Relaxed structures from a DFT study of CH3OH adsorbed on Mo(321) precovered with 2.4 (Cp) per nm²

They can include metastable forms and reference structures, such as a clean host or a free molecule. Learned potentials proposed many of the starting structures, and made any amorphous part.

A slab (C21H24Mo99O), relaxed in rev-vdW-DF2 with the first 45 atoms held:
145
Lattice="13.6343 0 0 -5.9991 12.2436 0 0 0 25" pbc="T T F"
Mo 0 0 6
Mo 2.363 1.36 6
Mo 4.727 2.721 6
Mo 7.09 4.081 6
Mo 9.453 5.442 6
Mo -1.818 6.802 6
Mo 0.545 8.162 6
Mo 2.909 9.523 6
Mo 5.272 10.883 6
Mo 9.271 0.291 6.841
Mo 11.635 1.652 6.841
Mo 0.364 3.012 6.841
Mo 2.727 4.373 6.841
Mo 5.09 5.733 6.841
Mo 7.453 7.093 6.841
Mo -3.818 8.454 6.841
Mo -1.454 9.814 6.841
Mo 0.909 11.175 6.841
Mo 4.908 0.583 7.683
Mo 7.272 1.943 7.683
Mo 9.635 3.304 7.683
Mo -1.636 4.664 7.683
Mo 0.727 6.025 7.683
Mo 3.09 7.385 7.683
Mo 5.454 8.745 7.683
Mo 7.817 10.106 7.683
Mo -3.454 11.466 7.683
Mo 0.545 0.875 8.525
Mo 2.909 2.235 8.525
Mo 5.272 3.595 8.525
Mo 7.635 4.956 8.525
Mo 9.998 6.316 8.525
Mo -1.272 7.677 8.525
Mo 1.091 9.037 8.525
Mo 3.454 10.397 8.525
Mo 5.817 11.758 8.525
Mo 9.817 1.166 9.366
Mo 12.18 2.526 9.366
Mo 0.909 3.887 9.366
Mo 3.272 5.247 9.366
Mo 5.636 6.608 9.366
Mo 7.999 7.968 9.366
Mo -3.272 9.328 9.366
Mo -0.909 10.689 9.366
Mo 1.454 12.049 9.366
Mo 3.087 0.122 10.22
Mo 5.462 1.475 10.226
Mo 7.818 2.83 10.227
Mo 10.181 4.196 10.217
Mo -1.093 5.563 10.219
Mo 1.274 6.918 10.23
Mo 3.637 8.277 10.219
Mo 6.003 9.635 10.211
Mo -5.272 11.006 10.207
Mo 8.209 5.848 11.038
Mo 4.019 11.298 11.034
Mo 12.386 0.411 11.069
Mo 1.109 1.779 11.081
Mo 3.485 3.142 11.064
Mo 5.849 4.506 11.068
Mo -3.067 7.217 11.069
Mo -0.718 8.583 11.082
Mo 1.661 9.942 11.068
Mo 7.992 0.675 11.927
Mo 10.361 2.05 11.863
Mo -0.917 3.419 11.888
Mo 1.456 4.78 11.883
Mo 3.8 6.135 11.91
Mo 6.201 7.485 11.875
Mo 8.54 8.849 11.874
Mo -2.747 10.221 11.866
Mo -0.371 11.582 11.885
Mo 4.211 9.129 12.716
Mo 6.568 10.478 12.735
Mo 3.688 0.973 12.761
Mo 6.036 2.333 12.774
Mo 8.383 3.712 12.763
Mo 10.741 5.052 12.75
Mo -0.514 6.416 12.784
Mo 1.814 7.785 12.761
Mo -4.731 11.872 12.795
Mo 1.637 2.651 13.441
Mo 3.981 3.974 13.446
Mo 2.151 10.766 13.445
Mo 6.323 5.359 13.471
Mo 8.701 6.752 13.532
Mo -0.199 9.468 13.454
Mo 4.541 12.163 13.549
Mo 12.868 1.233 13.573
Mo -2.59 8.056 13.558
Mo -0.343 4.269 14.212
Mo 4.412 6.943 14.226
Mo -2.18 11.088 14.191
Mo 8.607 1.503 14.301
Mo 10.917 2.948 14.271
Mo 6.76 8.333 14.346
Mo -4.555 9.756 14.303
Mo 6.15 0.176 14.493
Mo 1.958 5.584 14.463
H 4.57 9.629 15.281
C 11.765 0.317 15.581
C 9.892 7.071 15.586
C 10.281 0.388 15.814
H 10.42 6.149 15.84
C 8.418 7.165 15.824
C 12.321 1.639 15.929
C -3.166 8.384 15.922
O 4.978 8.929 15.886
H 6.316 11.658 15.861
H 4.389 2.129 15.969
C 5.093 1.338 16.215
H -0.275 1.768 16.243
C 9.994 1.805 16.224
H 1.961 8.162 16.178
H -2.121 8.517 16.218
H 7.926 6.326 16.327
C 1.949 7.084 16.326
C 8.149 8.569 16.265
C -1.241 12.184 16.333
C 11.263 2.496 16.414
C 3.101 6.22 16.383
C 0.791 6.276 16.44
H -0.236 6.633 16.405
C -4.207 9.253 16.425
H -2.271 11.799 16.448
H 3.837 11.813 16.388
C 6.485 1.484 16.463
H 7.011 2.438 16.495
H 4.149 6.524 16.541
C 1.2 4.909 16.584
C 2.632 4.871 16.565
H 3.257 4 16.741
C -0.034 11.485 16.693
C 7.019 0.185 16.762
H 0.546 4.068 16.828
H 9.16 2.07 16.881
H 0.05 10.419 16.887
H 7.338 8.816 16.954
H 11.405 3.353 17.075
H -4.043 10.096 17.099
H 2.04 12.205 17.058
C 4.823 9.258 17.287
H 3.76 9.428 17.514
H 5.409 10.154 17.542
H 5.183 8.4 17.868

A slab (C21H24Mo99O), relaxed in rev-vdW-DF2 with the first 45 atoms held:
145
Lattice="13.6343 0 0 -5.9991 12.2436 0 0 0 25" pbc="T T F"
Mo 0 0 6
Mo 2.363 1.36 6
Mo 4.727 2.721 6
Mo 7.09 4.081 6
Mo 9.453 5.442 6
Mo -1.818 6.802 6
Mo 0.545 8.162 6
Mo 2.909 9.523 6
Mo 5.272 10.883 6
Mo 9.271 0.291 6.841
Mo 11.635 1.652 6.841
Mo 0.364 3.012 6.841
Mo 2.727 4.373 6.841
Mo 5.09 5.733 6.841
Mo 7.453 7.093 6.841
Mo -3.818 8.454 6.841
Mo -1.454 9.814 6.841
Mo 0.909 11.175 6.841
Mo 4.908 0.583 7.683
Mo 7.272 1.943 7.683
Mo 9.635 3.304 7.683
Mo -1.636 4.664 7.683
Mo 0.727 6.025 7.683
Mo 3.09 7.385 7.683
Mo 5.454 8.745 7.683
Mo 7.817 10.106 7.683
Mo -3.454 11.466 7.683
Mo 0.545 0.875 8.525
Mo 2.909 2.235 8.525
Mo 5.272 3.595 8.525
Mo 7.635 4.956 8.525
Mo 9.998 6.316 8.525
Mo -1.272 7.677 8.525
Mo 1.091 9.037 8.525
Mo 3.454 10.397 8.525
Mo 5.817 11.758 8.525
Mo 9.817 1.166 9.366
Mo 12.18 2.526 9.366
Mo 0.909 3.887 9.366
Mo 3.272 5.247 9.366
Mo 5.636 6.608 9.366
Mo 7.999 7.968 9.366
Mo -3.272 9.328 9.366
Mo -0.909 10.689 9.366
Mo 1.454 12.049 9.366
Mo 3.087 0.122 10.22
Mo 5.462 1.475 10.227
Mo 7.817 2.83 10.227
Mo 10.181 4.196 10.217
Mo -1.093 5.563 10.219
Mo 1.274 6.917 10.23
Mo 3.637 8.277 10.22
Mo 6.003 9.635 10.21
Mo -5.272 11.006 10.207
Mo 8.209 5.848 11.038
Mo 4.019 11.298 11.035
Mo 12.386 0.411 11.069
Mo 1.109 1.779 11.081
Mo 3.485 3.142 11.064
Mo 5.848 4.506 11.068
Mo -3.067 7.217 11.068
Mo -0.717 8.582 11.083
Mo 1.661 9.942 11.068
Mo 7.992 0.675 11.927
Mo 10.361 2.049 11.863
Mo -0.916 3.42 11.889
Mo 1.456 4.78 11.883
Mo 3.799 6.135 11.91
Mo 6.202 7.486 11.875
Mo 8.54 8.849 11.875
Mo -2.747 10.221 11.866
Mo -0.371 11.582 11.886
Mo 10.74 5.052 12.75
Mo 4.211 9.129 12.718
Mo 6.568 10.478 12.735
Mo 3.688 0.973 12.762
Mo 6.035 2.334 12.775
Mo 8.382 3.713 12.762
Mo -0.514 6.416 12.783
Mo 1.813 7.785 12.762
Mo -4.73 11.872 12.796
Mo 1.637 2.651 13.441
Mo 3.981 3.974 13.447
Mo 2.15 10.766 13.445
Mo 6.323 5.36 13.471
Mo 8.701 6.753 13.531
Mo -0.198 9.467 13.454
Mo 4.541 12.164 13.549
Mo 12.868 1.233 13.573
Mo -2.59 8.055 13.558
Mo -0.344 4.269 14.212
Mo 4.412 6.946 14.223
Mo -2.179 11.087 14.191
Mo 8.607 1.503 14.3
Mo 10.917 2.95 14.269
Mo 6.759 8.335 14.347
Mo -4.554 9.756 14.304
Mo 6.15 0.175 14.494
Mo 1.958 5.582 14.463
H 4.571 9.647 15.283
C 11.762 0.321 15.581
C 9.893 7.068 15.584
C 10.279 0.395 15.813
H 10.421 6.146 15.837
C 8.419 7.162 15.823
C 12.319 1.643 15.928
C -3.165 8.382 15.922
O 4.988 8.955 15.89
H 6.312 11.662 15.863
H 4.34 2.083 15.974
C 5.066 1.314 16.22
H -0.276 1.77 16.243
C 9.993 1.813 16.221
H 1.883 8.148 16.178
H -2.12 8.514 16.217
H 7.926 6.323 16.325
C 1.911 7.071 16.325
C 8.15 8.566 16.266
C -1.228 12.15 16.338
C 11.262 2.502 16.413
C 3.096 6.25 16.368
H -0.255 6.536 16.442
C -4.206 9.25 16.426
H 3.833 11.821 16.389
C 6.455 1.499 16.464
H 6.956 2.466 16.488
C 0.786 6.218 16.457
H 4.133 6.595 16.526
H -2.246 11.738 16.462
C 1.25 4.868 16.599
C 2.681 4.884 16.559
H 3.341 4.038 16.727
C 0 11.486 16.693
C 7.026 0.216 16.76
H 0.631 4.001 16.838
H 9.156 2.083 16.874
H 0.114 10.422 16.888
H 7.339 8.812 16.955
H 8.05 0.022 17.059
H 11.406 3.36 17.071
H -4.043 10.093 17.1
C 4.828 9.284 17.288
H 3.762 9.441 17.514
H 5.402 10.188 17.545
H 5.197 8.431 17.872

A slab (C21H24Mo99O), relaxed in rev-vdW-DF2 with the first 45 atoms held:
145
Lattice="13.6343 0 0 -5.9991 12.2436 0 0 0 25" pbc="T T F"
Mo 0 0 6
Mo 2.363 1.36 6
Mo 4.727 2.721 6
Mo 7.09 4.081 6
Mo 9.453 5.442 6
Mo -1.818 6.802 6
Mo 0.545 8.162 6
Mo 2.909 9.523 6
Mo 5.272 10.883 6
Mo 9.271 0.291 6.841
Mo 11.635 1.652 6.841
Mo 0.364 3.012 6.841
Mo 2.727 4.373 6.841
Mo 5.09 5.733 6.841
Mo 7.453 7.093 6.841
Mo -3.818 8.454 6.841
Mo -1.454 9.814 6.841
Mo 0.909 11.175 6.841
Mo 4.908 0.583 7.683
Mo 7.272 1.943 7.683
Mo 9.635 3.304 7.683
Mo -1.636 4.664 7.683
Mo 0.727 6.025 7.683
Mo 3.09 7.385 7.683
Mo 5.454 8.745 7.683
Mo 7.817 10.106 7.683
Mo -3.454 11.466 7.683
Mo 0.545 0.875 8.525
Mo 2.909 2.235 8.525
Mo 5.272 3.595 8.525
Mo 7.635 4.956 8.525
Mo 9.998 6.316 8.525
Mo -1.272 7.677 8.525
Mo 1.091 9.037 8.525
Mo 3.454 10.397 8.525
Mo 5.817 11.758 8.525
Mo 9.817 1.166 9.366
Mo 12.18 2.526 9.366
Mo 0.909 3.887 9.366
Mo 3.272 5.247 9.366
Mo 5.636 6.608 9.366
Mo 7.999 7.968 9.366
Mo -3.272 9.328 9.366
Mo -0.909 10.689 9.366
Mo 1.454 12.049 9.366
Mo 3.091 0.123 10.213
Mo 5.465 1.477 10.228
Mo 7.818 2.834 10.23
Mo 10.181 4.196 10.216
Mo -1.095 5.563 10.216
Mo 1.275 6.92 10.226
Mo 3.642 8.278 10.222
Mo 6.005 9.634 10.218
Mo -5.272 11.001 10.21
Mo 4.019 11.294 11.04
Mo 12.378 0.414 11.066
Mo 1.108 1.781 11.074
Mo 3.485 3.142 11.061
Mo 5.848 4.507 11.068
Mo 8.212 5.858 11.056
Mo -3.076 7.221 11.089
Mo -0.722 8.583 11.087
Mo 1.663 9.941 11.072
Mo -2.734 10.234 11.849
Mo 7.994 0.67 11.927
Mo 10.36 2.048 11.859
Mo -0.913 3.421 11.887
Mo 1.454 4.785 11.881
Mo 3.799 6.139 11.903
Mo 6.222 7.493 11.892
Mo 8.552 8.875 11.894
Mo -0.369 11.582 11.888
Mo 10.742 5.039 12.74
Mo 4.21 9.135 12.748
Mo 6.561 10.492 12.741
Mo 3.686 0.974 12.758
Mo 6.033 2.33 12.78
Mo 8.379 3.694 12.758
Mo -0.508 6.42 12.774
Mo 1.81 7.788 12.762
Mo -4.733 11.904 12.761
Mo 1.638 2.666 13.441
Mo 3.977 3.972 13.443
Mo 6.322 5.338 13.458
Mo -0.215 9.468 13.465
Mo 2.145 10.763 13.453
Mo 12.872 1.239 13.564
Mo 8.7 6.682 13.595
Mo -2.584 8.086 13.603
Mo 4.542 12.164 13.554
Mo -0.338 4.265 14.207
Mo 4.396 6.949 14.184
Mo -4.552 9.696 14.226
Mo -2.198 11.072 14.191
Mo 8.606 1.497 14.304
Mo 10.921 2.949 14.262
Mo 6.763 8.386 14.358
Mo 6.152 0.178 14.491
Mo 1.962 5.599 14.471
H 4.77 9.681 15.517
C 11.779 0.353 15.573
C -3.337 6.952 15.595
H -2.365 6.463 15.7
C 10.295 0.406 15.817
C 9.076 6.208 15.793
H 6.345 11.701 15.842
C 12.327 1.677 15.923
C -3.576 8.379 15.897
H 4.407 2.135 15.982
H 9.016 5.132 15.951
C 8.02 7.146 16.021
C 8.572 8.518 16.146
O 5.33 9.058 16.063
C 5.1 1.333 16.219
H -0.27 1.812 16.238
C 9.998 1.824 16.223
H 1.783 8.172 16.156
C 3.099 6.346 16.337
C 1.87 7.099 16.311
C -1.251 12.183 16.326
C 11.263 2.526 16.409
H -2.287 11.809 16.439
H 3.866 11.831 16.407
C 6.495 1.46 16.47
H 7.031 2.408 16.514
C 0.798 6.187 16.484
H -0.256 6.453 16.51
H 4.111 6.769 16.476
H 7.072 6.823 16.468
C 1.341 4.87 16.641
C 2.764 4.963 16.565
H -2.88 8.911 16.555
H 3.475 4.157 16.726
C -0.053 11.467 16.682
C 7.012 0.152 16.76
H 9.166 2.079 16.887
H 0.776 3.971 16.888
H 0.016 10.397 16.864
H 8.255 9.159 16.977
H 11.4 3.385 17.068
H 2.031 12.156 17.052
C 5.454 9.46 17.444
H 6.037 10.388 17.537
H 4.454 9.598 17.88
H 5.969 8.646 17.971

A slab (C21H24Mo99O), relaxed in rev-vdW-DF2 with the first 45 atoms held:
145
Lattice="13.6343 0 0 -5.9991 12.2436 0 0 0 25" pbc="T T F"
Mo 0 0 6
Mo 2.363 1.36 6
Mo 4.727 2.721 6
Mo 7.09 4.081 6
Mo 9.453 5.442 6
Mo -1.818 6.802 6
Mo 0.545 8.162 6
Mo 2.909 9.523 6
Mo 5.272 10.883 6
Mo 9.271 0.291 6.841
Mo 11.635 1.652 6.841
Mo 0.364 3.012 6.841
Mo 2.727 4.373 6.841
Mo 5.09 5.733 6.841
Mo 7.453 7.093 6.841
Mo -3.818 8.454 6.841
Mo -1.454 9.814 6.841
Mo 0.909 11.175 6.841
Mo 4.908 0.583 7.683
Mo 7.272 1.943 7.683
Mo 9.635 3.304 7.683
Mo -1.636 4.664 7.683
Mo 0.727 6.025 7.683
Mo 3.09 7.385 7.683
Mo 5.454 8.745 7.683
Mo 7.817 10.106 7.683
Mo -3.454 11.466 7.683
Mo 0.545 0.875 8.525
Mo 2.909 2.235 8.525
Mo 5.272 3.595 8.525
Mo 7.635 4.956 8.525
Mo 9.998 6.316 8.525
Mo -1.272 7.677 8.525
Mo 1.091 9.037 8.525
Mo 3.454 10.397 8.525
Mo 5.817 11.758 8.525
Mo 9.817 1.166 9.366
Mo 12.18 2.526 9.366
Mo 0.909 3.887 9.366
Mo 3.272 5.247 9.366
Mo 5.636 6.608 9.366
Mo 7.999 7.968 9.366
Mo -3.272 9.328 9.366
Mo -0.909 10.689 9.366
Mo 1.454 12.049 9.366
Mo 3.086 0.122 10.222
Mo 5.46 1.474 10.228
Mo 7.816 2.829 10.224
Mo 10.181 4.198 10.213
Mo -1.093 5.563 10.218
Mo 1.273 6.918 10.23
Mo 3.636 8.276 10.225
Mo 5.997 9.636 10.217
Mo -5.272 11.007 10.206
Mo 8.207 5.845 11.031
Mo 4.015 11.294 11.036
Mo 12.388 0.412 11.068
Mo 1.11 1.779 11.084
Mo 3.483 3.141 11.066
Mo 5.844 4.502 11.066
Mo -3.065 7.219 11.07
Mo -0.719 8.583 11.084
Mo 1.666 9.941 11.071
Mo 7.99 0.676 11.923
Mo 10.36 2.049 11.86
Mo -0.916 3.423 11.891
Mo 1.455 4.782 11.88
Mo 3.797 6.139 11.919
Mo 6.194 7.486 11.862
Mo 8.541 8.856 11.866
Mo -2.749 10.222 11.867
Mo -0.37 11.581 11.885
Mo 10.739 5.056 12.745
Mo 6.571 10.485 12.733
Mo 3.689 0.97 12.768
Mo 6.036 2.33 12.776
Mo 8.377 3.714 12.759
Mo -0.514 6.418 12.783
Mo 1.814 7.784 12.764
Mo 4.223 9.137 12.77
Mo -4.731 11.877 12.801
Mo 1.633 2.662 13.449
Mo 2.141 10.768 13.446
Mo 3.982 3.973 13.45
Mo 6.319 5.346 13.458
Mo 8.7 6.744 13.517
Mo -0.205 9.467 13.454
Mo 4.542 12.173 13.528
Mo 12.865 1.241 13.563
Mo -2.598 8.053 13.568
Mo -0.353 4.278 14.213
Mo 4.436 6.993 14.233
Mo -2.18 11.087 14.197
Mo 8.605 1.505 14.295
Mo 10.902 2.955 14.266
Mo 6.767 8.281 14.318
Mo -4.551 9.752 14.303
Mo 6.156 0.167 14.498
Mo 1.969 5.584 14.453
C 11.762 0.339 15.562
C 9.849 7.066 15.591
H 1.781 0.666 15.679
C 10.281 0.383 15.798
C 8.367 7.144 15.799
H 6.314 11.682 15.847
C 12.295 1.675 15.907
H 10.379 6.147 15.852
C -3.228 8.379 15.95
H 4.279 1.946 16.104
H -0.298 1.837 16.196
C 9.97 1.788 16.223
H 1.478 8.049 16.174
C 8.076 8.548 16.236
C 5.057 1.211 16.283
H 7.876 6.301 16.296
C 3.056 6.443 16.282
C 1.726 6.999 16.303
H -2.19 8.516 16.266
H 3.853 11.773 16.334
C 11.224 2.503 16.408
H 3.994 7.032 16.421
C -4.286 9.238 16.435
C -1.168 12.031 16.353
O 1.846 1.278 16.458
C 6.439 1.446 16.508
H 6.904 2.431 16.55
C 2.941 5.022 16.51
C 0.81 5.928 16.504
H -2.16 11.56 16.484
H 3.77 4.328 16.632
C 1.556 4.711 16.635
H -0.273 6.032 16.59
C 7.074 0.182 16.747
C 0.093 11.409 16.662
H 1.159 3.716 16.83
H 0.257 10.347 16.825
H 9.128 2.042 16.875
H 7.221 8.788 16.884
H 8.107 0.021 17.033
H 11.353 3.366 17.063
H -4.141 10.072 17.12
H -5.422 12.216 17.517
C 1.481 0.591 17.653
H -3.698 12.194 18.027
H 1.271 1.352 18.419
